DFT results

When TiW2Al5 in P4/mmm is calculated with HSE06 hybrid DFT (remark: doubtful: it includes the strain energy of another functional's geometry), the formation energy from the elements is -0.19 eV per atom.
When trigonal Lu$_{2}$S$_{2}$Te in P-3m1, No. 164 is calculated with DFT-LDA, the formation energy from the elements is -1.84 eV per atom.
When orthorhombic Zn$_{7}$Cu in Fmmm, No. 69 is calculated with HSE06 hybrid DFT, the formation energy from the elements is 0.00 eV per atom.
When IrCoSi in P4/nmm is calculated with DFT (PBEsol), the formation energy from the elements is -0.46 eV per atom.
When tetragonal Pt$_{4}$NiHg in P4/mmm, No. 123 is calculated with DFT-LDA, the formation energy from the elements is -0.02 eV per atom.
We ran DFT (PBEsol) on UIrPb2 in Immm and found that its formation energy from the elements is 0.22 eV per atom.
We ran r2SCAN meta-GGA on CsHAs2MoO9 in P21/c and found that its formation energy from the elements is -1.64 eV per atom.
We ran PET-OMat-S (machine-learned potential) on PbZn4Se5 in I-4m2 and found that its formation energy from the elements is -0.61 eV per atom.
When UGeS in P4/nmm is calculated with HSE06 hybrid DFT, the formation energy from the elements is -1.42 eV per atom.
When tetragonal SrMg$_{2}$Ag$_{4}$ in I4/mmm, No. 139 is calculated with PET-OMat-S (machine-learned potential), the formation energy from the elements is -0.27 eV per atom.
When Ta7VAu4 in I4mm is calculated with HSE06 hybrid DFT, the formation energy from the elements is -0.13 eV per atom.
When rhombohedral Cd$_{5}$Mg$_{3}$Se$_{6}$Te$_{2}$ in R3m, No. 160 is calculated with PET-MAD-S 1.6 (machine-learned potential), the formation energy from the elements is -0.96 eV per atom.
We ran AM05 on orthorhombic Zr$_{2}$CoRh in Cmmm, No. 65 (remark: doubtful: it includes the strain energy of another functional's geometry) and found that its formation energy from the elements is -0.51 eV per atom.
When trigonal In$_{3}$AlGa$_{2}$P$_{3}$Sb$_{3}$ in P31m, No. 157 is calculated with PET-MAD-S 1.6 (machine-learned potential), the formation energy from the elements is -0.30 eV per atom.
We ran PET-OMAD-S (machine-learned potential) on hexagonal HfSiC$_{2}$ in P6$_{3}$mc, No. 186 and found that its formation energy from the elements is -0.03 eV per atom.
When tetragonal Sr$_{2}$Au$_{3}$AlGe$_{4}$ in P-4m2, No. 115 is calculated with SevenNet-l3i5 (machine-learned potential), the formation energy from the elements is -0.52 eV per atom.
We ran SevenNet-l3i5 (machine-learned potential) on triclinic HgGa$_{2}$S$_{2}$Se$_{2}$ in P1, No. 1 and found that its formation energy from the elements is -0.52 eV per atom.
When tetragonal CoPdAs in P4/nmm, No. 129 is calculated with DFT (PBEsol), the formation energy from the elements is -0.40 eV per atom.
We ran r2SCAN meta-GGA on Zr3CoSi3 in C2/m and found that its formation energy from the elements is -0.93 eV per atom.
We ran r2SCAN meta-GGA on Mo5Cr3 in Cmmm (remark: doubtful: it includes the strain energy of another functional's geometry) and found that its formation energy from the elements is 0.18 eV per atom.
When cubic RhRu$_{7}$ in Fm-3m, No. 225 is calculated with vdW-DF (remark: doubtful: it includes the strain energy of another functional's geometry), the formation energy from the elements is 0.13 eV per atom.
We ran rev-vdW-DF2 on trigonal V$_{2}$WS$_{4}$Te$_{2}$ in P3m1, No. 156 and found that its formation energy from the elements is -0.65 eV per atom.
We ran SCAN+rVV10 on tetragonal SrMgZnSi$_{2}$ in I-4, No. 82 (remark: doubtful: it includes the strain energy of another functional's geometry) and found that its formation energy from the elements is -0.34 eV per atom.
When tetragonal SrPtGe$_{3}$ in I4mm, No. 107 is calculated with DFT (PBEsol), the formation energy from the elements is -0.67 eV per atom.
We ran DFT (PBEsol) on AlVO4 in Cmcm and found that its formation energy from the elements is -2.60 eV per atom.
When C4H5N3Se5 in P-1 is calculated with rVV10, the formation energy from the elements is 0.19 eV per atom.
We ran r2SCAN meta-GGA on tetragonal LaRhPdSbAs in P4/nmm, No. 129 and found that its formation energy from the elements is -1.08 eV per atom.
When monoclinic Ba$_{4}$PbSeI$_{2}$ in P2/m, No. 10 is calculated with DFT (PBEsol), the formation energy from the elements is -1.49 eV per atom.
When orthorhombic Mg$_{4}$NiRhCo$_{2}$Sb$_{4}$ in I222, No. 23 is calculated with HSE06 hybrid DFT (remark: doubtful: it includes the strain energy of another functional's geometry), the formation energy from the elements is -0.45 eV per atom.
When cubic VRu$_{3}$ in Pm-3m, No. 221 is calculated with RPA@PBEsol (remark: doubtful: it includes the strain energy of another functional's geometry), the formation energy from the elements is -0.09 eV per atom.
When In3GaPSb3 in Pm is calculated with DFT (PBEsol), the formation energy from the elements is -0.10 eV per atom.
When PtAg3 in I4/mmm is calculated with OFR2, the formation energy from the elements is 0.00 eV per atom.